First-principles data

We ran r2SCAN meta-GGA on the (100) surface of Hf2CuAu [P4mm] (ending in half a plane of HfCu over HfAu) and found that its E_vac − EF is 3.5 eV.

We ran r2SCAN meta-GGA on zinc-blende GeSi(111) surface (Ge-terminated, with Si beneath) and found that its E_vac − EF is 4.7 eV.

When cubic MnCu3(110) surface [Pm-3m, cubic] (MnCu-terminated, with 2 Cu beneath) is calculated with r2SCAN meta-GGA, the E_vac − EF is 3.8 eV.

When the (211) surface of YVB4 [Pbam] (ending in YVB4 over YVB4) is calculated with r2SCAN meta-GGA, the E_vac − EF is 3.9 eV.

When orthorhombic Cr3C2(001) surface (C-terminated, with Cr and Cr beneath) is calculated with r2SCAN meta-GGA, the E_vac − EF is 4.1 eV.

We ran r2SCAN meta-GGA on tetragonal HoNi2Ge2(103) surface [I4/mmm, tetragonal] (Ni-terminated, with Ge beneath) and found that its E_vac − EF is 4.3 eV.

When tetragonal YPt2Ge2(001) surface [P4/nmm, tetragonal] (Pt-terminated, with 2 Ge beneath) is calculated with r2SCAN meta-GGA, the E_vac − EF is 4.9 eV.

When monoclinic La4B4Br5(001) surface [C2/m, monoclinic] (terminated by half a plane of Br, with Br and La beneath) is calculated with r2SCAN+rVV10, the E_vac − EF is 3.6 eV.

When tetragonal La2Pd4InSn3(100) surface [P-4m2, tetragonal] (LaPd2InSn-terminated, with LaPd2Sn2 beneath) is calculated with r2SCAN meta-GGA, the E_vac − EF is 4.0 eV.

When cubic HfMo2(111) surface [Fd-3m, cubic] (terminated by half a plane of Mo, with Hf beneath) is calculated with r2SCAN meta-GGA, the E_vac − EF is 3.1 eV.

We ran r2SCAN meta-GGA on the (20-23) surface of ErZnTl [P63/mmc] (ending in Zn over Tl) and found that its E_vac − EF is 3.9 eV.

We ran r2SCAN+rVV10 on the (101) surface of BaInP [Pnma] (ending in Ba (out of BaP) over P (out of BaP) and Ba) and found that its E_vac − EF is 2.5 eV.

When orthorhombic La8Nb7O22(110) surface [Ccc2, orthorhombic] (LaNbO2-terminated, with LaO beneath) is calculated with r2SCAN meta-GGA, the E_vac − EF is 2.4 eV.

When the (110) surface of Bi2Pt2O7 [Fd-3m] (ending in BiPtO3 over 2 O) is calculated with r2SCAN meta-GGA, the E_vac − EF is 5.2 eV.

When hexagonal HoNiAl(0001) surface [P-62m, hexagonal] (Ni2Al3-terminated, with Ho3Ni beneath) is calculated with r2SCAN meta-GGA, the E_vac − EF is 4.4 eV.

When cubic SrBe13(111) surface [Fm-3c, cubic] (terminated by 3 Be, with Be beneath) is calculated with r2SCAN meta-GGA, the E_vac − EF is 4.6 eV.

We ran r2SCAN meta-GGA on the (0001) surface of Zr10Al6O [P-31m] (ending in Zr3Al3 over Zr2O) and found that its E_vac − EF is 4.2 eV.

When tetragonal Rh2CrSn(101) surface [I4/mmm, tetragonal] (Rh-terminated, with Sn beneath) is calculated with r2SCAN meta-GGA, the E_vac − EF is 4.4 eV.

We ran r2SCAN meta-GGA on orthorhombic Ti3VC3(110) surface [Cmcm, orthorhombic] (terminated by half a plane of TiC, with V beneath) and found that its E_vac − EF is 3.2 eV.

We ran r2SCAN meta-GGA on tetragonal WNi6Ga(001) surface [P4/mmm, tetragonal] (terminated by 2 Ni, with WNi beneath) and found that its E_vac − EF is 4.8 eV.

We ran r2SCAN meta-GGA on hexagonal HfCrC(0001) surface [P-62m, hexagonal] (Cr3C2-terminated, with Hf3C beneath) and found that its E_vac − EF is 3.4 eV.

We ran r2SCAN meta-GGA on the (101) surface of CoPd2Pt2 [I4/mmm] (ending in Pd over Pt) and found that its E_vac − EF is 4.9 eV.

When tetragonal Ca3Ag2Zn(001) surface [P4/mmm, tetragonal] (Ag-terminated, with Ca and Zn beneath) is calculated with r2SCAN meta-GGA, the E_vac − EF is 3.8 eV.

When orthorhombic MgNiIr(011) surface [Imma, orthorhombic] (Ni2Ir-terminated, with Mg beneath) is calculated with r2SCAN meta-GGA, the E_vac − EF is 5.2 eV.

When orthorhombic CoRh4Ga3(010) surface [Pmmm, orthorhombic] (Rh2Ga2-terminated, with CoRh2Ga beneath) is calculated with r2SCAN meta-GGA, the E_vac − EF is 4.8 eV.

We ran r2SCAN meta-GGA on the (110) surface of Y4HfN5 [I4] (ending in Y over N) and found that its E_vac − EF is 1.9 eV.

We ran r2SCAN meta-GGA on tetragonal Sr2CuInO3S(102) surface [P4/nmm, tetragonal] (O-terminated, with In, SrO and Cu beneath) and found that its E_vac − EF is 3.2 eV.

We ran r2SCAN meta-GGA on cubic Y4IrIn(111) surface [F-43m, cubic] (terminated by 3 Y, with Y beneath) and found that its E_vac − EF is 3.1 eV.

When the (11-1) surface of BaPt2Sb2 [C2/m] (ending in Sb over Pt) is calculated with r2SCAN meta-GGA, the E_vac − EF is 3.5 eV.

When tetragonal Zr8N5(001) surface [P-4m2, tetragonal] (Zr-terminated, with 2 N beneath) is calculated with r2SCAN meta-GGA, the E_vac − EF is 2.4 eV.

We ran r2SCAN meta-GGA on orthorhombic RuB2(001) surface (Ru-terminated, with 2 B beneath) and found that its E_vac − EF is 3.5 eV.

When rhombohedral Ti4C3O(01-18) surface [R-3m, rhombohedral] (Ti4C3O-terminated, with Ti4C3O beneath) is calculated with r2SCAN meta-GGA, the E_vac − EF is 3.4 eV.